Calculations on a (010) film of Ba2PtAuAl4 (about 8 Å thick (on the ordered crystal's own axes)) with HISS+SOC (remark: doubtful: this k-mesh is coarse for a metal) yield a WF of 3.8 eV.
With DFT (LDA), we obtain for a film, in (101̄0) orientation, of Cr₂Ti (~8 Å thick, outermost Cr replaced by Mn) a WF of 3.9 eV.
With DFT-PBEsol, we obtain for a (112̄0) slab of Al₂Cu₂Pt in No. 156 (8.1 Å thick layer) a WF of 4.8 eV.
With HSE12s, we obtain for a (110) film of MgZrZn2 (about 12 Å thick, with Ag for the outermost Mg) a WF of 4.3 eV.
With r2SCAN+rVV10, we obtain for the (010) surface of Y5ScN6 in C2/m (5.1 Å film) a WF of 2.8 eV.
With DFT-r2SCAN, we obtain for a (001) slab of NiIr₂ in No. 139 (10.8 Å thick layer) a WF of 5.7 eV.
With DFT-HSE06, we obtain for a (101̄0) slab of Zr₆GeBi₂ in No. 189 (19.8 Å thick layer) a WF of 3.7 eV.
Calculations on a (001) slab of Ni₄ScAs₂ in No. 136 (9.3 Å thick layer) with DFT-PBEsol yield a WF of 4.6 eV.
With r2SCAN+D3(BJ), we obtain for the (111) surface of La6CSb2 in Fm-3m (11.5 Å film) a WF of 2.8 eV.
Calculations on a (11-20) film of Ni3GeSi (about 8 Å thick (on the ordered crystal's own axes), with Pd for the outermost Ge) with DFT-PBEsol yield a WF of 5.1 eV.
Calculations on a (100) slab of Ru₂USi₂ in No. 139 (8.2 Å thick layer) with DFT-r2SCAN (remark: not the ground state; doubtful) yield a WF of 4.3 eV.
With DFT (LDA), we obtain for the (110) surface of CoNiAs in F-43m (5.7 Å film) a WF of 4.9 eV.